{"compound": "amorphous Ga-Zn oxide (Ga:Zn = 1:2)", "system": "O atom (bonded to 2 Ga and 1 Zn; 2.85 Å from the defect) at an O vacancy (charge 0; the missing O was bonded to 3 Ga; nearest metals Ga at 1.4 Å, Ga at 1.7 Å, Ga at 2.4 Å, Zn at 3.4 Å and Zn at 3.7 Å)", "method": "r2SCAN", "remark": "not checked against measurements; a learned potential made the glass; includes a lasting rearrangement of the glass; with the core hole its sign may differ", "initial-state O 1s binding-energy shift (relative to its element's mean in the defect-free film) [eV]": -0.07, "initial-state O 1s binding-energy shift (relative to the same atom without the defect) [eV]": -0.04}
{"compound": "amorphous gallium-zinc oxide (1:1 Ga:Zn)", "system": "O atom (neighbours Ga at 1.86 Å (which has 4 O), Ga at 1.93 Å (4 O), Ga at 1.97 Å (4 O); 1.86 Å from the defect) at an O vacancy (charge +2; the missing O was bonded to 2 Ga and 1 Zn; nearest metals Ga at 2.0 Å, Ga at 2.4 Å, Zn at 2.7 Å, Ga at 3.5 Å and Ga at 3.7 Å)", "method": "r2SCAN", "remark": "not checked against measurements; a learned potential made the glass; without the cell's charged background, about 0.2 eV higher per unit of positive charge; with the core hole its sign may differ", "initial-state O 1s binding-energy shift (relative to its element's mean in the defect-free film) [eV]": 0.82, "initial-state O 1s binding-energy shift (relative to the same atom without the defect) [eV]": 0.58}
{"compound": "amorphous indium-gallium oxide (3:1 In:Ga)", "system": "O atom (bonded to 3 In and 1 Ga; 3.84 Å from the defect) at interstitial H (charge -1; as H on metal; nearest metals In at 1.8 Å, Ga at 2.1 Å, In at 2.7 Å, In at 2.9 Å and In at 3.3 Å)", "method": "r2SCAN", "remark": "not checked against measurements; a learned potential made the glass; usually not the lowest form at this charge; without the cell's charged background, about 0.2 eV higher per unit of positive charge; with the core hole its sign may differ", "initial-state O 1s binding-energy shift (relative to its element's mean in the defect-free film) [eV]": 0.16, "initial-state O 1s binding-energy shift (relative to the same atom without the defect) [eV]": 0.08}
{"compound": "amorphous indium-gallium oxide (1:1 In:Ga)", "system": "O atom (bonded to 1 In and 2 Ga; 3.68 Å from the defect) at an O vacancy (charge 0; the missing O was bonded to 3 In and 1 Ga; nearest metals Ga at 1.6 Å, In at 2.1 Å, In at 2.3 Å, In at 2.6 Å and In at 3.2 Å)", "method": "r2SCAN", "remark": "not checked against measurements; a learned potential made the glass; with the core hole its sign may differ", "initial-state O 1s binding-energy shift (relative to its element's mean in the defect-free film) [eV]": -0.09, "initial-state O 1s binding-energy shift (relative to the same atom without the defect) [eV]": -0.03}
{"compound": "amorphous In-Zn oxide (In:Zn = 2:1)", "system": "O atom (bonded to 2 In and 1 Zn; 3.37 Å from the defect) at interstitial H (charge -1; as a hydroxyl; nearest metals In at 2.4 Å, In at 2.5 Å, Zn at 2.6 Å, In at 2.7 Å and In at 2.8 Å)", "method": "r2SCAN", "remark": "not checked against measurements; a learned potential made the glass; it may ionize in a larger cell; metals trap two of the electrons, and in HSE06 such forms are almost never as stable as charge +1; includes a lasting rearrangement of the glass; without the cell's charged background, about 0.2 eV higher per unit of positive charge; with the core hole its sign may differ", "initial-state O 1s binding-energy shift (relative to its element's mean in the defect-free film) [eV]": -0.42, "initial-state O 1s binding-energy shift (relative to the same atom without the defect) [eV]": 0.02}
{"compound": "amorphous indium-gallium oxide (1:2 In:Ga)", "system": "O atom (bonded to 3 Ga; 3.71 Å from the defect) at interstitial H (charge -1; as a hydroxyl; nearest metals Ga at 2.5 Å, In at 2.7 Å, Ga at 2.8 Å, Ga at 3.0 Å and In at 3.1 Å)", "method": "r2SCAN", "remark": "not checked against measurements; a learned potential made the glass; metals trap two of the electrons, and in HSE06 such forms are almost never as stable as charge +1; without the cell's charged background, about 0.2 eV higher per unit of positive charge; with the core hole its sign may differ", "initial-state O 1s binding-energy shift (relative to its element's mean in the defect-free film) [eV]": 0.84, "initial-state O 1s binding-energy shift (relative to the same atom without the defect) [eV]": -0.12}
{"compound": "amorphous indium-zinc oxide (1:3 In:Zn)", "system": "O atom (neighbours Zn at 2.00 Å (which has 3 O), Zn at 2.04 Å (4 O), In at 2.12 Å (5 O), In at 2.17 Å (6 O); 2.07 Å from the defect) at an O vacancy holding one H (charge +1; as H on metal; the missing O was bonded to 3 In and 1 Zn; nearest metals In at 2.0 Å, In at 2.3 Å, Zn at 2.6 Å, In at 2.7 Å and In at 3.6 Å)", "method": "r2SCAN", "remark": "not checked against measurements; a learned potential made the glass; without the cell's charged background, about 0.2 eV higher per unit of positive charge; with the core hole its sign may differ", "initial-state O 1s binding-energy shift (relative to its element's mean in the defect-free film) [eV]": 0.27, "initial-state O 1s binding-energy shift (relative to the same atom without the defect) [eV]": 0.52}
{"compound": "amorphous indium-gallium oxide (2:1 In:Ga)", "system": "O atom (bonded to 2 In and 2 Ga; to 1 In and 2 Ga without the defect; 2.98 Å from the defect) at an O vacancy (charge 0; the missing O was bonded to 3 In; nearest metals In at 1.7 Å, In at 2.0 Å, In at 2.2 Å, In at 3.2 Å and In at 3.3 Å)", "method": "r2SCAN", "remark": "not checked against measurements; a learned potential made the glass; with the core hole its sign may differ", "initial-state O 1s binding-energy shift (relative to its element's mean in the defect-free film) [eV]": 0.05, "initial-state O 1s binding-energy shift (relative to the same atom without the defect) [eV]": 0.21}
{"compound": "melt-quenched amorphous InGaZnO4 (quench rate 3 K/ps)", "system": "O atom (bonded to 1 In and 2 Ga; 2.81 Å from the defect) at an O vacancy holding two H (charge +2; as one H on metal and a hydroxyl; the missing O was bonded to 2 In and 2 Zn; nearest metals In at 2.1 Å, In at 2.1 Å, Zn at 2.2 Å, Zn at 2.5 Å and Ga at 3.4 Å)", "method": "r2SCAN", "remark": "not checked against measurements; a learned potential made the glass; without the cell's charged background, about 0.2 eV higher per unit of positive charge; with the core hole its sign may differ", "initial-state O 1s binding-energy shift (relative to its element's mean in the defect-free film) [eV]": 0.68, "initial-state O 1s binding-energy shift (relative to the same atom without the defect) [eV]": 0.22}
{"compound": "amorphous gallium-zinc oxide (1:5 Ga:Zn)", "system": "O atom (bonded to 4 Zn; 3.59 Å from the defect) (the lower in shift of 2 such) at interstitial H (charge -1; as a hydroxyl; nearest metals Zn at 2.3 Å, Zn at 2.5 Å, Zn at 2.8 Å, Zn at 3.0 Å and Zn at 3.4 Å)", "method": "r2SCAN", "remark": "not checked against measurements; a learned potential made the glass; metals trap two of the electrons, and in HSE06 such forms are almost never as stable as charge +1; includes a lasting rearrangement of the glass; without the cell's charged background, about 0.2 eV higher per unit of positive charge; with the core hole its sign may differ", "initial-state O 1s binding-energy shift (relative to its element's mean in the defect-free film) [eV]": -0.16, "initial-state O 1s binding-energy shift (relative to the same atom without the defect) [eV]": 0.33}
{"compound": "amorphous mixed oxide of indium, gallium and zinc in the atomic proportions 4:1:1", "system": "O atom (bonded to 1 In, 1 Ga and 1 Zn; 3.87 Å from the defect) at interstitial H (charge -1; as a hydroxyl; nearest metals In at 2.4 Å, Ga at 2.5 Å, In at 2.5 Å, In at 2.6 Å and Zn at 2.7 Å)", "method": "r2SCAN", "remark": "not checked against measurements; a learned potential made the glass; it may ionize in a larger cell; metals trap two of the electrons, and in HSE06 such forms are almost never as stable as charge +1; includes a lasting rearrangement of the glass; without the cell's charged background, about 0.2 eV higher per unit of positive charge; with the core hole its sign may differ", "initial-state O 1s binding-energy shift (relative to its element's mean in the defect-free film) [eV]": -0.11, "initial-state O 1s binding-energy shift (relative to the same atom without the defect) [eV]": -0.03}
{"compound": "amorphous mixed oxide of indium, gallium and zinc in the atomic proportions 1:1:2", "system": "O atom (bonded to 2 In and 1 Zn; 3.37 Å from the defect) at an O vacancy holding one H (charge +1; as H on metal; the missing O was bonded to 2 In and 2 Zn; nearest metals Zn at 1.7 Å, In at 2.2 Å, In at 2.5 Å, Zn at 2.7 Å and Ga at 3.2 Å)", "method": "r2SCAN", "remark": "not checked against measurements; a learned potential made the glass; without the cell's charged background, about 0.2 eV higher per unit of positive charge; with the core hole its sign may differ", "initial-state O 1s binding-energy shift (relative to its element's mean in the defect-free film) [eV]": -0.73, "initial-state O 1s binding-energy shift (relative to the same atom without the defect) [eV]": 0.21}
{"compound": "amorphous indium-zinc oxide (1:5 In:Zn)", "system": "O atom (bonded to 1 In and 3 Zn; 2.91 Å from the defect) at an O vacancy (charge +2; the missing O was bonded to 1 In and 3 Zn; nearest metals Zn at 2.0 Å, Zn at 2.2 Å, Zn at 2.5 Å, In at 2.6 Å and In at 3.3 Å)", "method": "r2SCAN", "remark": "not checked against measurements; a learned potential made the glass; without the cell's charged background, about 0.2 eV higher per unit of positive charge; with the core hole its sign may differ", "initial-state O 1s binding-energy shift (relative to its element's mean in the defect-free film) [eV]": 0.67, "initial-state O 1s binding-energy shift (relative to the same atom without the defect) [eV]": 0.53}
{"compound": "amorphous In-Ga-Zn oxide (In:Ga:Zn = 1:3:2)", "system": "O atom (bonded to 1 In, 1 Ga and 2 Zn; 2.78 Å from the defect) at an O vacancy (charge +2; the missing O was bonded to 2 Ga and 1 Zn; nearest metals Ga at 1.9 Å, Zn at 2.1 Å, Ga at 2.6 Å, Ga at 3.2 Å and Zn at 3.3 Å)", "method": "r2SCAN", "remark": "not checked against measurements; a learned potential made the glass; without the cell's charged background, about 0.2 eV higher per unit of positive charge; with the core hole its sign may differ", "initial-state O 1s binding-energy shift (relative to its element's mean in the defect-free film) [eV]": 0.23, "initial-state O 1s binding-energy shift (relative to the same atom without the defect) [eV]": -0.07}
{"compound": "amorphous mixed oxide of indium, gallium and zinc in the atomic proportions 1:3:6", "system": "O atom (bonded to 2 Ga and 1 Zn; 3.29 Å from the defect) at an O vacancy holding one H (charge +1; as H on metal; the missing O was bonded to 2 Ga and 2 Zn; nearest metals Zn at 1.8 Å, Ga at 1.9 Å, Ga at 2.4 Å, Zn at 2.4 Å and Ga at 3.5 Å)", "method": "r2SCAN", "remark": "not checked against measurements; a learned potential made the glass; without the cell's charged background, about 0.2 eV higher per unit of positive charge; with the core hole its sign may differ", "initial-state O 1s binding-energy shift (relative to its element's mean in the defect-free film) [eV]": 0.47, "initial-state O 1s binding-energy shift (relative to the same atom without the defect) [eV]": -0.12}
{"compound": "Ga2O3 in the amorphous state", "system": "O atom (bonded to 3 Ga; 2.81 Å from the defect) at an O vacancy holding two H (charge 0; as two H on metals; the missing O was bonded to 3 Ga; nearest metals Ga at 1.7 Å, Ga at 2.1 Å, Ga at 2.9 Å, Ga at 3.2 Å and Ga at 3.5 Å)", "method": "r2SCAN", "remark": "not checked against measurements; a learned potential made the glass; with the core hole its sign may differ", "initial-state O 1s binding-energy shift (relative to its element's mean in the defect-free film) [eV]": 0.46, "initial-state O 1s binding-energy shift (relative to the same atom without the defect) [eV]": -0.03}